Calculated properties

formula  symmetry  system  method  δIS (Sb, rel. to InSb) [mm/s]  nuclear quadrupole coupling constant of antimony [mm/s]  Sb-site Vzz [×10²¹ V/m²]  EFG asymmetry parameter η at the Sb site
In2SnSbTe4  P2/m  121Sb Mössbauer spectrum  r²SCAN+rVV10  -5.86  0.53  -1.21  0.33